Computed values

Task: estimate the r2SCAN meta-GGA result for Hf₃MoRu₂ (P4/mmm, tetragonal).
Answer: Drude plasma energy ħω_p averaged over directions 5.395 eV, ω_p (basal plane) 5.790 eV, ħω_p,c 4.500 eV, (ρλ)_avg over directions 10.26 10⁻¹⁶ Ω m², in-plane ρ_0 × λ (⊥ c) 8.631 10⁻¹⁶ Ω m² and ρλ along the c-axis 16.49 10⁻¹⁶ Ω m²

Q: What does DFT (PBEsol) give for Fe3Ge (Pm-3m) (-3% uniaxial strain along [111], other dimensions held) (remark: doubtful)?
A: The strain energy per atom is 12.76 meV per atom.